DFT results

formula & symmetry & functional & result \\
\hline
Ga2AlAs2Bi & I-4m2 & PET-MAD-S 1.6 (machine-learned potential) & lowest optical phonon at the zone centre (negative if imaginary) 60.75 cm⁻¹ \\
Pb2CuIn & P4/mmm & DFT-PBEsol & calculated band gap 0.00 eV \\